{"compound": "electron-induced ion-pair dissociation of gaseous LaCl3(AsH3) into AsH3⁺ and LaCl3⁻", "method": "CCSD(T)//ωB97X-D3(BJ)", "remark": "not checked against measurements", "0 K thermochemical threshold energy [eV]": 8.76}
{"compound": "dissociative ionization of gaseous Ca(OH)2 by electron impact to give Ca(OH) + OH⁺ + 2 e⁻", "method": "B2GP-PLYP-D3(BJ)//ωB97X-D3(BJ)", "remark": "not checked against measurements", "0 K thermochemical threshold energy [eV]": 17.51}